Computed values

formula  case  theory  remark  Hirshfeld partial charge on the Ni atom of the first product [e]
Ni(tmeda)Cl2 + F → Ni(CH3N(CH2)CH2CH2N(CH3)CH3)Cl2 + HF (gas-phase abstraction)  tmeda: tetramethylethylenediamine  ωB97X-D3(BJ)  spin-contaminated  0.20